rhombohedral CoCr₃Na₃O₈ in R3̄m by r²SCAN+U => V/N 10.6 Å³/atom
trigonal LaPt₂SrZn₂ in P3̄m1 by DFT (r2SCAN) => V/N 23.1 Å³/atom
RbKTcF6 in P-31c by DFT (r2SCAN) => V/N 17.6 Å³/atom
tetragonal CoRhY₂ in P4/mmm by DFT (r2SCAN) => V/N 19.8 Å³/atom
Ba2PbPuS5 in Cmc21 by r²SCAN+rVV10 => V/N 27.9 Å³/atom
orthorhombic Bi₂Sr₃Tl in Immm by r²SCAN+rVV10 => V/N 35.9 Å³/atom
hexagonal As₂Ba₃BiNa₃ in P6̄2m by r²SCAN+rVV10 => V/N 31.7 Å³/atom
monoclinic Li₃Te₆U₂Y in C2/m by r²SCAN+rVV10 => V/N 29.4 Å³/atom